PBEsol ΔSCF on r2SCAN+rVV10 geometries run on α-quartz SiO2(0001) with 9.7 F per nm² (remark: its lab check passed, but had no case like this) finished: BE(Si 2p3/2) relative to E_vac for interior atoms ~5 Å beneath the surface (single-line experimental calibration) = 109.40 eV, BE(O 1s) relative to E_vac for interior atoms ~5 Å beneath the surface (single-line experimental calibration) = 538.93 eV
r2SCAN ΔSCF on r2SCAN+rVV10 geometries run on 2×1-reconstructed Si(100) slab with both atoms of every dimer singly F-terminated, surface Si atom (bonded to 4 Si; 2.7 Å below the surface's top heavy atom; one of 8 alike) finished: EB(Si 2p3/2) (E_vac = 0, calibrated to one experimental line) = 105.44 eV, Si 2p3/2 core-level shift with respect to the substrate line = -0.11 eV, initial-state contribution to the Si 2p3/2 core-level shift relative to the substrate peak = -0.21 eV, final-state contribution to the Si 2p3/2 core-level shift relative to the substrate peak = 0.10 eV